Within HSE06 hybrid DFT, Ba2H2Se (P-3m1) is found to have a theoretical least direct gap of 3.29 eV and a theoretical band gap with spin-orbit coupling of 2.88 eV. Within r2SCAN meta-GGA, CaMgCuAl (C2/m) is found to have a permittivity at 633 nm (ε1) of -14 and a permittivity at 633 nm (ε2) of 14. Y2Pt2Si (C2/c) was studied in r2SCAN meta-GGA, where its plasma frequency equals 2.50 eV, its rms Fermi velocity equals 2.94 ×10⁵ m/s, its resistivity times mean free path equals 25.7 ×10⁻¹⁶ Ω m², its lowest plasma frequency equals 2.06 eV, its highest plasma frequency equals 2.80 eV and its resistivity times mean free path along best axis equals 22.0 ×10⁻¹⁶ Ω m². Sr2TeAt2 (P-3m1) was studied in r2SCAN+rVV10, where its hole mass (in the ab plane) equals 1.2 m_e and its hole mass (along c) equals 0.50 m_e. Within r2SCAN meta-GGA, SrPd4Al6 (P-6m2) is found to have a shear modulus of 48.9 GPa, a Young's modulus of 128 GPa, a Poisson ratio of 0.31, a density of 5.93 g/cm³, a hydrostatic bulk modulus of 115 GPa and a universal anisotropy index of 0.03. Within r2SCAN meta-GGA, CePd2Si2 (I4/mmm) is found to have a field gradient Vzz (Pd) of 1.03 ×10²¹ V/m², a field gradient's asymmetry (Pd) of 0.02, a quadrupole coupling size (Pd) of 16.5 MHz, a highest NQR line (Pd) of 4.94 MHz, a field gradient Vzz (Si) of 1.24 ×10²¹ V/m² and a field gradient's asymmetry (Si) of 0.01. Within r2SCAN+U, Sr2CuPtO6 (I4/m) is found to have a formation energy of -1.69 eV/atom. Within r2SCAN meta-GGA, IrCu2Zn (P4/mmm) is found to have a states at Fermi level with spin-orbit coupling of 0.45 per eV per atom and a cohesive energy with spin-orbit coupling of 4.01 eV/atom.